| compound | symmetry | functional | G-modulus [GPa] | elastic modulus (E) [GPa] | observed |
|---|---|---|---|---|---|
| Ru5V4Zn | No. 166 | r2SCAN | 112 | 292 | - |
| BiAlTe | Pnma | r2SCAN+rVV10 | 18 | 44 | - |
| ScAsO3 | R3m | r2SCAN | 33 | 88 | - |
| AlBiGe2 | No. 122 | r2SCAN+rVV10 | 31 | 79 | - |
| La7O48Sb8ScTi8 | No. 149 | r2SCAN | 39 | 105 | - |
| NaHf2(AsO4)3 | R-3c | r2SCAN+rVV10 | 44 | 112 | - |
| C4O3Zr8 | No. 166 | LDA | 124 | 312 | - |
| ReMn2B | Cmcm | r2SCAN | 136 | 332 | - |
| As3SbTe6 | No. 11 | r2SCAN+rVV10 | 17 | 41 | - |
| GaAsO4 | Cmmm | r2SCAN | 126 | 317 | - |
| BiSc2I2 | R-3m | r2SCAN+D4 | 14 | 35 | - |
| Th6Mn23-type Lu6Fe23 | Fm-3m | r2SCAN+rVV10 | 78 | 196 | - |
| CaGe2Cl6 | P21/c | r2SCAN+rVV10 | 8 | 21 | - |
| Sc3Ga5O12 | Cm | r2SCAN | 70 | 184 | - |
| Cu3Au-type Cu3Pd | - | r2SCAN | 52 | 142 | - |
| ScCr(BO3)2 | R-3 | r2SCAN+U | 101 | 257 | - |
| L10 AuCu | No. 123 | r2SCAN | 28 | 80 | AuCu (fcc, Fm-3m): Young's modulus 102.97 GPa (polycrystal) |
| Cu2HgO4 | No. 88 | r2SCAN+rVV10 | 45 | 122 | - |
| Al4Au4Er3 | No. 71 | r2SCAN | 49 | 129 | - |
| Pm3Ag2 | P4/mmm | r2SCAN | 22 | 59 | - |
| zinc orthosilicate-II | - | r2SCAN | 47 | 127 | - |
| GdMgTl2 | No. 123 | r2SCAN | 33 | 83 | - |
| SbSc2 | No. 129 | r2SCAN | 47 | 117 | - |
| Fe2LiN3Sr2 | No. 15 | r2SCAN | 44 | 111 | - |